Computed values

r2SCAN with spin–orbit coupling run on Nb₂Te₉ (space group P-1, no. 2) finished: spin splitting of the valence band = 0.00 meV, spin-splitting coefficient αVB = 0.00 eV Å, conduction-band spin splitting Δc = 0.00 meV, conduction band spin splitting parameter αc = 0.00 eV Å
r2SCAN with spin–orbit coupling run on LiZnPSe₄ (space group I-4, no. 82) finished: spin splitting of the valence band = 3 meV, spin-splitting coefficient αVB = 0.11 eV Å, conduction-band spin splitting Δc = 0.00 meV, conduction band spin splitting parameter αc = 0.05 eV Å
r2SCAN with spin–orbit coupling run on C₆H₂₀Cl₄N₄ (space group C2/m, no. 12) finished: spin splitting of the valence band = 0.00 meV, spin-splitting coefficient αVB = 0.00 eV Å, conduction-band spin splitting Δc = 0.00 meV, conduction band spin splitting parameter αc = 0.00 eV Å
r2SCAN with spin–orbit coupling run on MgBeGeO₄ (space group I-4, no. 82) finished: spin splitting of the valence band = 0.00 meV, conduction-band spin splitting Δc = 0.00 meV
r2SCAN with spin–orbit coupling run on monoclinic K₃NaCr₂O₈ finished: spin splitting of the valence band = 0.00 meV, spin-splitting coefficient αVB = 0.00 eV Å, conduction-band spin splitting Δc = 0.00 meV, conduction band spin splitting parameter αc = 0.00 eV Å
r2SCAN with spin–orbit coupling run on Ba₃Al₂Bi₄ (space group C2/c, no. 15) finished: spin splitting of the valence band = 0.00 meV, spin-splitting coefficient αVB = 0.00 eV Å, conduction-band spin splitting Δc = 0.00 meV, conduction band spin splitting parameter αc = 0.00 eV Å
r2SCAN with spin–orbit coupling run on C₁₇H₂₃NO₄ (space group P1, no. 1) finished: spin splitting of the valence band = 0.00 meV, conduction-band spin splitting Δc = 0.00 meV
r2SCAN with spin–orbit coupling run on AgP₁₅ (space group P-1, no. 2) finished: spin splitting of the valence band = 0.00 meV, spin-splitting coefficient αVB = 0.00 eV Å, conduction-band spin splitting Δc = 0.00 meV, conduction band spin splitting parameter αc = 0.00 eV Å
r2SCAN with spin–orbit coupling run on Rb3NaPbO4 (space group P21/c) finished: spin splitting of the valence band = 0.00 meV, spin-splitting coefficient αVB = 0.00 eV Å, conduction-band spin splitting Δc = 0.00 meV, conduction band spin splitting parameter αc = 0.00 eV Å
r2SCAN with spin–orbit coupling run on Cu2HgGeSeS3 (space group Cm) finished: spin splitting of the valence band = 5 meV, conduction-band spin splitting Δc = 3 meV, conduction band spin splitting parameter αc = 0.43 eV Å
r2SCAN with spin–orbit coupling run on Ag₂HgGeSe₂S₂ (space group C2, no. 5) finished: spin splitting of the valence band = 22 meV, spin-splitting coefficient αVB = 0.90 eV Å, conduction-band spin splitting Δc = 0.00 meV, conduction band spin splitting parameter αc = 0.27 eV Å
r2SCAN with spin–orbit coupling run on MgZn₇O₈ (space group P3m1, no. 156) finished: spin splitting of the valence band = 0.00 meV, conduction-band spin splitting Δc = 0.00 meV